First-principles data

formula	space group	case	method	remark	result	experiment
TaZnCN	P3m1	-	hybrid DFT (HSE06)	-	theoretical least direct gap 1.45 eV; theoretical band gap with spin-orbit coupling 0.52 eV	-
Hg₄Zn₃BeSe₈	P222₁	-	r2SCAN+rVV10	-	bulk modulus 62 GPa	-
NiZn₂	P-3m1	-	DFT (r2SCAN)	-	shear modulus 36 GPa; Young's modulus 101 GPa	-
Li6CdGe3Te2Se4S4	Pc	-	the study of doping limits (r2SCAN, against HSE06's band edges)	-	n-type doping limit below the conduction-band bottom 1.01 eV; p-type doping limit above the valence-band top 0.98 eV; lower doping limit 0.98 eV	-
Ge₁₁As₉	Pnnm	-	DFT (r2SCAN)	-	theoretical band gap 1.5 eV	-
ZnNiMn₃O₈	R-3m	-	r2SCAN+U	-	bulk modulus 121 GPa	-
CsBaTi₅NbBi₄Sb₄	Fmm2	-	r2SCAN+rVV10	-	energy of formation -0.6 eV per atom	-
L10 TiAl	-	-	DFT (r2SCAN)	-	density 3.86 g/cm³; energy above competing phases -22 meV/atom; cohesive energy 4.58 eV/atom; states at Fermi level 0.76 per eV per atom	TiAl (L1_0, P4/mmm): cohesive energy 4.51 eV per atom; TiAl (γ, P4/mmm): density 3.83 g/cm³
LiMnPd₂	Fm-3m	-	DFT (r2SCAN)	-	volume 14 Å³ per atom	-
PdSn₂	P4/mbm	(101) slab	DFT (r2SCAN)	-	work function 4.4 eV	-
Fe₃Al₂Si₄	Cmcm	(150) slab, no spin	DFT (r2SCAN)	-	surface energy 2.0 J/m²	-
NaMg2Ti2Nb6N11	R-3m	-	DFT (r2SCAN)	-	energy of formation -1.4 eV per atom	-
RbNaNi2Rh2AlSi3	P4mm	(001) surface, no spin	r2SCAN+rVV10	-	surface energy 0.2 J/m²	-
Cs2CaSiO4	Pca21	-	DFT (r2SCAN)	-	density 4.24 g/cm³; cohesive energy 5.11 eV/atom	-
H₈Si₉C₄O₁₅F₆	P1	-	an optimally tuned hybrid	-	theoretical band gap 8.2 eV	-
Rb₂TiCl₄	C2/c	-	r2SCAN+U	the magnetic order is undecided	net moment 0.0 μB per atom	-
V₂O₅·3H₂O	C2	-	r2SCAN+rVV10	-	bulk modulus 35 GPa	-
ZnGa₁₁N₁₂	P31m	(11-20) slab, slab: large	RPBE	-	adsorption energy of H by RPBE -2.58 eV; adsorption energy of Cl by RPBE -0.66 eV; adsorption energy of H less that of Cl by RPBE -1.92 eV	-
CsRbLiGaAs₂	Cmce	-	HSE06+D3	-	volume 26 Å³ per atom	-
Hf₄Ti₃In₂PbB₆N₂	P3m1	face: (1 1 0)	a learned potential, on slabs that it relaxed and DFT didn't	-	mean surface energy of the equilibrium shape, from slabs that a learned potential relaxed and DFT didn't 1.20 J/m²; share of the equilibrium shape on its main form of face, from slabs that a learned potential relaxed and DFT didn't 67 %; flatness of the equilibrium shape, from slabs that a learned potential relaxed and DFT didn't 3.82; elongation of the equilibrium shape, from slabs that a learned potential relaxed and DFT didn't 1; sphericity of the equilibrium shape, from slabs that a learned potential relaxed and DFT didn't 0.69; share of the equilibrium shape on {110}, from slabs that a learned potential relaxed and DFT didn't 11 %	-
Sc₅Zr₇Ni₈Cu₄Sn₁₂	Cm	-	DFT (r2SCAN)	-	energy of formation -0.7 eV per atom	-
scheelite SrWO₄	-	-	r2SCAN+rVV10	-	shear modulus 37 GPa; Young's modulus 96 GPa	-
Sr16Hf7PoO32	P2/m	-	DFT (r2SCAN)	-	volume 15 Å³ per atom	-
Be₃B₂O₃N₂	R3m	Li_Be	the study of a defect (r2SCAN, against HSE06's band edges)	-	defect's formation energy in mid-gap, under the growth that favours it -0.92 eV	-